Simulation summary

## amorphous InGaZnO4, O atom (bonded to 2 In and 1 Zn; 3.92 Å from the defect) at interstitial H (charge +1; as a hydroxyl; nearest metals In at 2.5 Å, In at 2.7 Å, Ga at 2.7 Å, Ga at 2.9 Å and In at 3.1 Å)
r2SCAN meta-GGA results
remark: not checked against measurements; a learned potential made the glass; without the cell's charged background, about 0.2 eV higher per unit of positive charge; with the core hole its sign may differ
initial-state O 1s binding-energy shift (relative to its element's mean in the defect-free film): -0.12 eV
initial-state O 1s binding-energy shift (relative to the same atom without the defect): 0.23 eV

## hydroxylated monoclinic HfO2(-111), with 2.3 terminal OH and 2.3 bridging OH per nm², reaction O-H* + Mo(NtBu)2(NMe2)2 → O-Mo(NtBu)2(NMe2)* + HNMe2 (first ligand exchange), 1.31 nm² cell
RPBE//r2SCAN+rVV10 results
remark: r2SCAN+rVV10 missed its lab check on barriers; no saddle was found; the barrier from the intact adsorbed state is unknown
overall barrier (largest rise from any state to a later one, desorption included): 1.86 eV